triclinic MoRuCoAl9 (space group No. 1), neutral vacant Al site (Va_Al) (site 4 of 5), 36-atom cell / PBEsol+DMFT / maximum dynamically screened moment of a d shell in the paramagnetic state: 0.716 Bohr magnetons / largest instantaneous d-shell magnetic moment: 1.736 Bohr magnetons
cubic ZrTaCo4 (space group No. 216), neutral vacant Zr site (Va_Zr), 24-atom cell / PBEsol+DMFT / maximum dynamically screened moment of a d shell in the paramagnetic state: 0.418 Bohr magnetons / largest instantaneous d-shell magnetic moment: 1.529 Bohr magnetons